Simulation summary

| crystal | symmetry | method | remark | formation energy referenced to the P1 phases of In2TeS5 and Ga2TeS5 [meV per atom] |
|---|---|---|---|---|
| ordered In0.5Ga0.5Te0.5S2.5 | P1, No. 1 | TPSSh | doubtful: it includes the strain energy of another functional's geometry | 1.712 |